First-principles data

| Crystal | Space group | Case | Theory | Remark | Result |
|---|---|---|---|---|---|
| tetragonal CuAgHgSnS4 | I-4, #82 | biaxial ε∥ = +1.5%, (001) plane | HSE | - | calculated electronic band gap 0.81 eV |
| hexagonal Ba2AgAuAs2 | P-6m2, #187 | - | vdW-DF-C09 | - | average volume per atom 26.9 Å3/atom |
| A15 Cr3Pt | - | under 1.5 GPa | r²SCAN | without LO-TO splitting | top zone-centre optical mode 259 cm-1 |
| tetragonal MnFe5P | P4/mmm, #123 | - | HSE | doubtful: the cell isn't fully relaxed | calculated electronic band gap 0.00 eV |